Simulation summary

antifluorite Na2Se (geometry optimized at the r²SCAN+rVV10 level) was studied in PBEsol-1/2, where its computed E_gap equals 4.01 eV.